Simulation summary

Task: estimate the LAK on r²SCAN geometries result for an O atom (bonded to 1 Ga and 2 Zn; 3.18 Å from the defect) at an O vacancy holding one H (charge +1; as H on metal; the missing O was bonded to 3 In and 1 Zn; nearest metals Zn at 1.8 Å, In at 2.2 Å, In at 2.3 Å, In at 2.5 Å and Zn at 3.0 Å) in amorphous form of InGaZnO4 (remark: such values missed their lab check; a learned potential made the glass).
Answer: NQCC C_Q for ¹⁷O 3.04 MHz

Q: What does scalar-relativistic CCSD(T) give for the isolated neutral Si–Xe diatomic system (ΔE = E_pair − ΣE_atom, lowest electronic state identified) (remark: not checked against measurements)?
A: The interaction energy at a separation of 1.6 Å is 17.86 eV, the interaction energy at a separation of 1.8 Å is 8.499 eV, the interaction energy at a separation of 2 Å is 3.986 eV, the interaction energy at a separation of 2.2 Å is 1.824 eV, the interaction energy at a separation of 2.4 Å is 0.787 eV and the interaction energy at a separation of 2.6 Å is 0.293 eV.

Task: estimate the DFT (r2SCAN) result for interstitial H near the interface of pseudomorphic Al0.25Ga0.75N on GaN(0001) (2.5 Å into the GaN from interface 2, the N face, (000-1), of GaN against Al0.25Ga0.75N, bonded to 1 N at charge +1, bonded to 3 Ga at charge -1, Fermi level at the VBM of GaN, against H2 molecules) (remark: one site in one model; not checked against measurements).
Answer: E_form(q = +1) -0.09 eV, E_form(q = 0) 2.93 eV and E_form(q = -1) 4.41 eV

Task: estimate the DFT (LDA) result for wurtzite GaN containing 33.3 at.% yttrium relative to total cations ((0001) layer under equibiaxial strain of -2%, one Ga32Y16N48 special quasi-random cell, domain-wall-free polarity inversion through the h-BN-like layered structure) (remark: not checked against measurements).
Answer: switching barrier Eb 403.9 meV per formula unit and relative energy of the reversed state (initial state = 0, dopants not redistributed) 1.3 meV per formula unit

Q: What does r²SCAN+rVV10 give for the ligand transfer O* + BF3 → O-BF2* + F*, which hands F to a top Al atom (originally bonded to 3 O) on bare amorphous Al2O3 (1.11 nm² cell) (remark: one patch of a glass that a learned potential made)?
A: The bond length of the newly formed F–Al bond in the product state is 1.66 Å and the bond length of the newly formed B–O bond in the product state is 1.36 Å.

Q: What does RPBE//r²SCAN+rVV10 give for the ligand transfer F* + Si(CH3)4 → CH3* + SiF(CH3)3, which hands CH3 to a top In atom (originally bonded to 6 F) on InF3(01-12) (1.17 nm² cell) (remark: r2SCAN+rVV10 missed its lab check on barriers; a lower path may exist)?
A: The reaction barrier with respect to the adsorbed reactant is 1.03 eV, the transition-state energy relative to the separated reactants is 1.32 eV, the reverse reaction barrier with the products still adsorbed is 1.53 eV and the overall barrier height with desorption, max(Ej − Ei) for state j after state i is 1.32 eV.

Task: estimate the HSE06 ΔSCF on r²SCAN+rVV10 geometries result for an O atom (in a molecule with no bond to the surface; bonded to H and P) of intact adsorbed BuPO3H2 on amorphous SiO2 with 4.1 OH per nm² (coverage 0.69 per nm²) (remark: its lab check passed, but had no case like this; one small patch, and a learned potential made the glass; the surface is metastable, as it has a lower form).
Answer: EB(O 1s) (adsorbate-free surface E_vac = 0, calibrated to one experimental line) 539.50 eV and O 1s core-level shift with respect to the substrate line 1.33 eV

Task: estimate the rev-vdW-DF2 result for the dissociation of adsorbed Mo(OH)Cl4 into adsorbed MoOCl4 and H on Mo(110) (remark: this method puts whole depositions too far uphill).
Answer: energy of reaction with all species adsorbed separately -0.98 eV

Task: estimate the DFT (r2SCAN) result for Au on Ta's site in amorphous Ta50C25N25 (mean over sites) (remark: not checked against measurements; a learned potential made the glass; some hops don't start from their lowest state; some hops differ from the host atom's; only 2 sites gave a value; sites were chosen for an easy hop of the host's atom).
Answer: binding energy with an adjacent tantalum vacancy, positive when binding is favorable 0.08 eV

Q: What does ωB97M-V without VV10//ωB97X-D3(BJ) give for gaseous Ge(CH2tBu)Cl3 (name: trichloro(neopentyl)germane) (remark: not checked against measurements)?
A: The orientationally averaged static electronic polarizability is 19.7 Å³.

Q: What does rev-vdW-DF2//r²SCAN+rVV10 give for the etch step (*Ge)GeF3 + HF(g) + HF(g) → *GeH + GeF4(g) + HF(g) (HF breaking the last Ge-Ge back bond, with a second HF as the proton's relay; once the site has reacted with 2 HF) on (2×1) Ge(100) with one hydrogen atom chemisorbed on each atom of the surface dimers (simulation cell of 1.28 nm²) (remark: not checked against measurements; may include the relief of strain in an etched pit; other bonds change too)?
A: The energy of the separated products relative to the separated reactants is 1.48 eV.

Q: What does ωB97M(2)//PBE0-D3(BJ) give for the gas-phase reaction SbCl → Sb + Cl?
A: The BDE at 298 K is 300.1 kJ mol⁻¹.

Q: What does r²SCAN+rVV10 give for an adatom of S on free-standing monolayer 1T-HfS2 (remark: one charge is never the lowest in HSE06 (negative U); such values missed their lab check)?
A: The (2+/+) defect level above the top of the valence band is -0.12 eV, the (2+/+) defect level below the bottom of the conduction band is 1.74 eV, the absolute (+2/+1) transition level (vacuum level = 0) is -6.82 eV, the (+/0) defect level above the top of the valence band is -0.19 eV, the (+/0) defect level below the bottom of the conduction band is 1.82 eV and the absolute (+1/0) transition level (vacuum level = 0) is -6.90 eV.

Q: What does DFT (PBEsol) give for In-doped layered hexagonal GaN (33.3% of cation sites, layers held flat) (film constrained in plane to the (0001) net of the wurtzite phase, equibiaxial strain +2%, alloy modeled by one Ga32In16N48 SQS) (remark: not checked against measurements)?
A: The cell parameter a is 3.365 Å and the lattice constant c is 5.058 Å.

Task: estimate the DFT (r2SCAN) result for the Σ33 (118)[1-10] symmetric tilt grain boundary in bcc Nb.
Answer: minimum Nb-Nb distance 2.56 Å

Task: estimate the r²SCAN+rVV10 result for the reaction SiH2Br2(g) → SiH2Br* + Br* (dissociative adsorption; the two halves go to the two atoms of one dimer) at whichever two nearby dimer atoms give the lowest path (bare Si and bare Si) on bare Si(001)-2×1 surface (A = 2.36 nm² per surface cell).
Answer: ZPE correction to the activation barrier, relative to the adsorbed state -0.01 eV, change in the transition-state energy on including ZPE, versus separated reactants 0.00 eV, zero-point correction to E_ads before reaction 0.01 eV and ZPE contribution to the overall reaction energy, from the separated reactants to the product 0.02 eV

Q: What does harmonic transition-state theory on rev-vdW-DF2 give for the reaction Al(CH3)2Br* → Al(CH3)Br* + CH3* on Al-terminated Al3Ta(110) (remark: this method missed its lab check on barriers; no saddle was found on the path)?
A: The log10 k_fwd (s⁻¹) at 200 °C is 11.9, the log10 k_fwd (s⁻¹) at 300 °C is 12.5, the log10 k_fwd (s⁻¹) at 400 °C is 12.9, the base-10 logarithm of the per-site reverse rate constant in s⁻¹ at 300 °C and unit coverages is 13.1 and the log10 of the reactive uptake coefficient per gas-surface collision at T = 300 °C is 0.0.

Q: What does scalar-relativistic LDA give for an isolated pair of neutral Mn and Kr atoms (lowest electronic state found, relative to the separate atoms) (remark: not checked against measurements)?
A: The interaction energy at a separation of 1.2 Å is 48.18 eV, the interaction energy at a separation of 1.3 Å is 31.76 eV, the interaction energy at a separation of 1.4 Å is 21.12 eV, the interaction energy at a separation of 1.5 Å is 14.05 eV, the interaction energy at a separation of 1.6 Å is 9.390 eV and the interaction energy at a separation of 1.8 Å is 4.303 eV.

Task: estimate the DFT (r2SCAN) result for a tantalum-on-silicon substitution (Ta(Si)) in zinc blende GeSi in No. 216 (remark: this charge state isn't settled).
Answer: Ta–Si nearest-neighbour bond length for charge +1 2.55 Å and off-center displacement of Ta (charge state +1) 2.15 Å

Task: estimate the RPBE on r²SCAN geometries result for a neutral missing silicon atom (v(Si)) in hexagonal Ti3SiC2 in No. 194 (remark: not checked against measurements).
Answer: E_f (bulk Si reference) 1.96 eV

Task: estimate the HSE06 on r²SCAN+rVV10 geometries result for orthorhombic CaTiO3.
Answer: calculated VBM–CBM gap 3.97 eV
As measured, it has a band gap of 3.56 eV (perovskite).

Q: What does ωB97M-V//ωB97X-D3(BJ) give for the dissociation of Y(OH)3⁺ into Y(OH)2 and OH⁺ in the gas phase (remark: not checked against measurements)?
A: The ΔE of dissociation at 0 K is 8.63 eV.

Q: What does LC-ωPBE-D3(BJ)/SMD//B3LYP-D4 give for hydrolytic Si–N scission mediated by aqueous H3PO4 in a SiF3-NH2 cluster representing silicon nitride (associative attack at 1 molar etchant, with 3 more water molecules included explicitly) (remark: this method missed its lab check)?
A: The G_rel of the reactant complex (RC) at 25 °C, with the infinitely separated reactants set to zero is 35.3 kJ mol⁻¹, the ΔG of the first intermediate (adduct) vs. separated reactants at 25 °C is 24.8 kJ mol⁻¹, the free energy of intermediate 2 (an adduct) with respect to the isolated reactants at 25 °C is -40.4 kJ mol⁻¹, the Gibbs free energy of TS3 (Si-N bond cleavage) relative to the separated reactants at 25 °C is 13.3 kJ mol⁻¹ and the ΔG(separated reactants → product complex) at 25 °C is -65.4 kJ mol⁻¹.

Q: What does transition-state theory on ωB97M-V//r²SCAN+rVV10 give for the reaction O-H* + MoCp2H2 → O-MoH2(C5H5)* + CpH (MoCp2H2 = bis(cyclopentadienyl)dihydridomolybdenum) on OH- and NH-terminated β-Si3N4(0001) (6.0 OH/nm², 6.0 NH/nm²) (A = 1.50 nm², P = 10 Pa) (remark: r2SCAN+rVV10 missed its lab check on sticking probabilities; the slab has a lower form)?
A: The log k (base 10, k in s⁻¹) for the surface reaction from the adsorbed state at 250 °C is -6.7.

Q: What does optB88-vdW//rev-vdW-DF2 give for the reaction acac* → CH3C(CH)O* + CH3CO* on Al-terminated RuAl(100) (acac: acetylacetonate) (remark: the same calculation in rev-vdW-DF2 missed its lab check)?
A: The activation energy from the adsorbed reactant is 0.41 eV.

Task: estimate the ωB97M-V/C-PCM//B3LYP-D4 result for the H3O⁺-assisted cleavage of the Si-O bond in the HSQ model cluster SiH(OH)2-OSiH3 by aqueous HF (extra explicit H2O: 3, etchant: 1 mol/L, preassociated, mechanism: associative) (remark: this method missed its lab check).
Answer: ΔG‡ at 25 °C (maximum rise in G from the reactants or any prior minimum) 66.8 kJ mol⁻¹ and log10 k (Eyring, per bond, k in s⁻¹, 25 °C, 1 M preassociated etchant) 1.1

Q: What does optB86b-vdW give for a parallel bilayer of InSe midway between AbbA BccB and AbbA CaaC stacking (under a vertical pressure of 8 GPa, sites lettered from the bottom, anions in capitals) (remark: not checked against measurements; sensitive to the choice of valence shells)?
A: The energy (enthalpy) relative to AbbA BccB stacking is 114.71 meV per unit cell and the van der Waals gap (distance between facing atomic planes) is 2.487 Å.

Task: estimate the r²SCAN with spin–orbit coupling + a Boltzmann size-effect model result for cubic LiRhIn2 in No. 225 (grain-boundary-free, perfectly rough surfaces (p = 0), orientationally averaged) (remark: not checked against measurements; its bulk resistivity comes from a calculation that missed its lab check).
Answer: ρ_film (5 nm, 295 K) 17.9 uOhm cm, ρ_film (10 nm, 295 K) 13.5 uOhm cm, ρ_film (20 nm, 295 K) 11.2 uOhm cm and ρ_film (50 nm, 295 K) 9.76 uOhm cm

Task: estimate the transition-state theory on optB88-vdW//r²SCAN+rVV10 result for the reaction HfCp(NMe2)3 → C11H22HfN3* + H* (by C-H scission; HfCp(NMe2)3 = (cyclopentadienyl)tris(dimethylamido)hafnium) at a full inhibitor layer of butylamine (bound by BuNH2 → C4H10N* + ½ H2; 2.5 per nm²), less one molecule per cell, on Ru(0001) (clean surface) (A = 1.57 nm², P = 10 Pa) (remark: not checked against measurements; an unconfirmed saddle; with estimated vibrations).
Answer: Arrhenius Ea of the reaction from the adsorbed state at 250 °C 0.67 eV, log k (base 10, k in s⁻¹) for the surface reaction from the adsorbed state at 250 °C 6.6, log10(k_rev/s⁻¹) at 250 °C 7.0 and decadic logarithm of the reaction probability per incident molecule at 250 °C 0.0

Task: estimate the DFT (r2SCAN) result for N on O's site next to Si on In's site in bixbyite In2O3 in Ia-3 (charge 0, on the In site with 6 O at 2.13 to 2.23 Å) (remark: such values missed their lab check).
Answer: initial-state O 1s ΔBE referenced to the defect-free host (1 atom, distance to defect center 3.6 Å, algebraic minimum over 2 nonequivalent sites at that distance) -0.17 eV, initial-state ΔEB(O 1s) w.r.t. perfect crystal (avg. of 2 atoms at r = 3.6 Å from defect center, higher-valued of 2 site types at this r) -0.03 eV, initial-state O 1s ΔBE referenced to the defect-free host (1 atom, distance to defect center 3.7 Å, algebraic minimum over 2 nonequivalent sites at that distance) -0.70 eV, initial-state ΔEB(O 1s) w.r.t. perfect crystal (one atom at r = 3.7 Å from defect center, higher-valued of 2 site types at this r) -0.16 eV, O 1s EB(defective) − EB(pristine) in the initial-state picture for an atom 4.2 Å from the defect centre 0.30 eV and O 1s EB(defective) − EB(pristine) in the initial-state picture for an atom 4.8 Å from the defect centre 0.32 eV

Q: What does RPA@PBEsol//r²SCAN+rVV10 give for Cl adatom on clean Al(111) (surface coverage 0.91 /nm²) (remark: not checked against measurements)?
A: The E_slab+ads − E_slab − E_ads,free is -3.20 eV.

Q: What does one-shot HSE06 on r²SCAN+rVV10 orbitals and geometries give for a free-standing (110) slab of polar orthorhombic (Pca21) HfO2 with 8 cation layers (bulk P along [001], HF surface density of 1 per 36 Å² on each of the two faces) (remark: not checked against measurements; sensitive to the arrangement of H; the k-mesh can miss a band edge)?
A: The EA (bulk band edge, mean of both faces) is 2.13 eV.